Computed values

SnGe2C3Si2 (P1)
functional: r²SCAN
remark: doubtful: the gap is so narrow that the bands may be inverted
mean electron effective mass: 0.23 m_e

IrB, (100) film, about 8 Å thick, with Co for the outermost Ir
functional: TM
density of states within about 0.2 eV of the Fermi level: 0.560 states/eV per atom
spin polarisation near the Fermi level: -8.40 %
largest spin moment on one atom: 0.992 μB

S5 Se5 Sn4 Ti1, phosphorus-for-sulfur substitution (site 1 of 5) in a sheet, 1 in every 10 substituted
functional: HSE06
remark: doubtful
net spin moment of the cell: 0.000 μB
largest spin moment on one atom: 0.163 μB

Bi2 Cd1 Li2 Mg1 (P-4m2), beryllium-for-magnesium substitution, 1 in every 4 substituted
functional: r2SCAN+D3(BJ)
substitution energy: 1.73 eV

Al1 Hf2 Ni5 Pt8 (C2/m), dopants close together
functional: r2SCAN+rVV10
remark: doubtful: it includes the strain energy of another functional's geometry
interaction energy of the pair (negative for attraction): 0.217 eV

Ge2 Sb1 Te4 (C2/m), (110) surface plane, 11.6 Å thick film
functional: r2SCAN+SOC
density of states within about 0.2 eV of the Fermi level: 0.279 states/eV per atom

Y2IrNi (Fm-3m), Zr substituting for Y, 1 in 16
functional: PET-OMAD-S (machine-learned potential)
substitution energy: -0.11 eV

Al2 Ge1 Se1 (I-42d), iodine-for-selenium substitution, 1 in every 10 substituted
functional: optB86b-vdW
calculated widest gap near the Fermi level: 1.096 eV
calculated gap between filled and empty levels: 0.000 eV

C3 Ge6 Si5 (Cm), nitrogen-for-carbon substitution (next to 4 Ge), 1 in every 6 substituted
functional: HSE06
density of states within about 0.4 eV of the Fermi level: 0.083 states/eV per atom

Ir5 Ta3 (Cmmm), neutral iridium vacancy (site 3 of 3), 32-atom supercell, Ir-rich conditions
functional: PBEsol
formation energy: 2.98 eV

Ba2La2CuAgO8 (Amm2)
functional: PBEsol
remark: doubtful: it relaxed to a cell whose proportions differ from the given one's by over 8%
density of states within about 0.4 eV of the Fermi level: 0.248 states/eV per atom
energy of mixing from BaLaCuO4 and BaLaAgO4 in the I4mm structure: -6.235 meV/atom

Ca1 O4 Sc2 (Cmcm), cadmium-for-calcium substitution, 1 in every 6 substituted
functional: r²SCAN
calculated widest gap near the Fermi level: 3.395 eV
calculated gap between filled and empty levels: 3.395 eV